Simulation summary

Formula; Space group; Case; Functional; Remark; Result
CoSi2; Fm-3m; fluorite structure, [100] tension at a constant hydrostatic pressure of 4 GPa, other stress components relaxed, stress and strain relative to the hydrostatic state; r²SCAN; "run without spin, though a magnetic state lies lower at the highest stress; past the first instability in r2SCAN"; "smallest silicon–silicon separation at maximum stress between atoms that were neighbours at zero strain 2.36 Å; longest Si–Si bond length at peak stress (bonds as defined in the unstrained crystal) 4.16 Å; min. Co-Si distance at max. stress (neighbors defined at zero strain) 2.67 Å; d_max(Co–Si) at peak stress over pairs that are neighbors at zero strain 2.67 Å"
MoSi2; I4/mmm; C11b structure, (001)[110] shear, all other stress components relaxed; r²SCAN; -; "smallest silicon–silicon separation at maximum stress between atoms that were neighbours at zero strain 2.35 Å; longest Si–Si bond length at peak stress (bonds as defined in the unstrained crystal) 3.10 Å; min. Mo-Si distance at max. stress (neighbors defined at zero strain) 2.43 Å; d_max(Mo–Si) at peak stress over pairs that are neighbors at zero strain 2.88 Å"
Σ9 (114)[1-10] symmetric tilt grain boundary in diamond-cubic Si; -; -; r²SCAN; "a lower structure may exist; may depend on the cell's size"; shortest Si-Si distance 2.31 Å
[1-10]-tilt symmetric (111) grain boundary in WSi2 (C11b structure); -; -; r²SCAN; -; "minimum Si-Si distance 2.34 Å; d_min(Si-W) 2.43 Å; minimum W-W distance 3.14 Å"
TiSi2; Fddd; C54 structure, axes b < a < c, in shear on (011) along [0-11], other stresses relaxed; r²SCAN; -; "smallest silicon–silicon separation at maximum stress between atoms that were neighbours at zero strain 2.55 Å; longest Si–Si bond length at peak stress (bonds as defined in the unstrained crystal) 2.82 Å; min. Ti-Si distance at max. stress (neighbors defined at zero strain) 2.57 Å; d_max(Ti–Si) at peak stress over pairs that are neighbors at zero strain 2.83 Å"